DFT results

As1 P1 [R3m, No. 160]; DFT-r2SCAN; electronic DOS in a window of about ±0.2 eV centered on the Fermi energy: 0.090 states/eV per atom